Formula, Space group, System, Functional, Frequency at which the normalised accumulated lattice thermal conductivity reaches 50% [cm-1], Frequency at which the normalised accumulated lattice thermal conductivity reaches 90% [cm-1]
orthorhombic BaLaAgSe2S, Cmcm, at T = 600 K, r²SCAN+rVV10, 37, 107